At the DFT-r2SCAN level, ScIn2Al3Mg3O12 in Cm shows an InAlMgO4–ScAlMgO4 mixing energy (R3m endmembers as reference) of 10.34 meV atom⁻¹.